- Hf5In3 (space group P4/mmm), (110) surface, 8.7 Å film: r2SCAN+D3(BJ) (remark: doubtful: it includes the strain energy of another functional's geometry) surface energy 1.9 J/m2
- (001) AuLa₂ surface (space group Pnma, no. 62), film 4.7 angstroms in thickness: r²SCAN surface energy 0.7 J/m2
- (111) In₂NY₆ surface (space group Fm-3m, no. 225), film 22.1 angstroms in thickness: vdW-DF2 (remark: doubtful: it includes the strain energy of another functional's geometry) surface energy 0.9 J/m2
- (10-10) AsCrPd surface (space group P-62m, no. 189), film 22.4 angstroms in thickness: PBEsol surface energy 1.3 J/m2
- TiPd7Cu4 (space group P-3m1), (10-10) surface, 11.1 Å film: r²SCAN (remark: doubtful: the cell's symmetry or starting geometry may have kept it from a lower structure) surface energy 1.7 J/m2
- Ca4PtAu (space group P4/mmm), (101) surface, 12.1 Å film: r²SCAN surface energy 0.5 J/m2
- (10-10) P₂RuSc₆ surface (space group P-62m, no. 189), film 6.2 angstroms in thickness: r²SCAN surface energy 1.0 J/m2
- (10-10) V₂Zr surface (space group P6₃/mmc, no. 194), film 13.4 angstroms in thickness: r2SCAN+D3(BJ)+SOC surface energy 2.5 J/m2
- (001) GaO₃Sc surface (space group C2/c, no. 15), film 5.3 angstroms in thickness: r²SCAN surface energy 1.4 J/m2
- (110) Mg₄RhSc₅ surface (space group P4/mmm, no. 123), film 9.2 angstroms in thickness: PET-OMAD-S (machine-learned potential) surface energy 1.1 J/m2
- TlSe-type KInS2 (space group I4/mcm), (101) surface, 12.6 Å film: LDA (remark: doubtful: it includes the strain energy of another functional's geometry) surface energy 0.5 J/m2
- (110) AlC₂Hf surface (space group P4/mmm, no. 123), film 13.5 angstroms in thickness: optB88-vdW (remark: doubtful: it includes the strain energy of another functional's geometry) surface energy 1.6 J/m2
- (11-20) AlN₂RuTi₄ surface (space group P-6m2, no. 187), film 7.3 angstroms in thickness: r²SCAN surface energy 2.4 J/m2
- CsBF₄ (cesium fluoroborate) (space group Pnma, no. 62), (001)-oriented surface, film 11.5 angstroms in thickness: HISS (remark: doubtful: it includes the strain energy of another functional's geometry) surface energy 0.1 J/m2
- TaMoNiAl (space group F-43m), (110) surface, 6.5 Å film: r²SCAN surface energy 2.3 J/m2
- MgB₄ (magnesium tetraboride) (space group Pnma, no. 62), (001)-oriented surface, film 11.1 angstroms in thickness: PBEsol surface energy 2.4 J/m2